formula, space group, case, lab value, functional, result
In4Al2As3Sb3, P3m1, -, -, HISS, electron effective mass 0.06 m_e
SnSeTe, C2/m, on the lattice of PtSeTe, -, PET-OMat-S (machine-learned potential), lowest zone-center optical phonon frequency (negative if imaginary) 36.78 cm^-1
AlInBP3, "P3m1, #156", -, -, MS0, ΔEf -0.17 eV atom⁻¹
AcCuSO6, P312, -, -, r2SCAN, electron effective mass 1.80 m_e
Ga3AgBa, "I4mm, #107", "+2.4% biaxial strain in the (001) plane, other dimensions held", -, HSE06, electronic DOS in a window of about ±0.2 eV centered on the Fermi energy 0.379 states/eV per atom; ΔE vs. the undeformed cell 7.878 meV/atom; mean in-plane stress σ∥ (positive = tensile) 2.097 GPa
SnAlAgSe4, "I-4, #82", -, -, LDA, mean atomic volume 25.3 A^3/atom
HfO2, Pa-3, -, HfO2 (phase not stated): band gap = 6.0 eV, HSE06, theoretical VBM–CBM gap 5.55 eV
Ga3Co4Ge, "P4/mmm, #123", "+1% uniaxial strain along [110], other dimensions held", -, HSE06, theoretical VBM–CBM gap 0.00 eV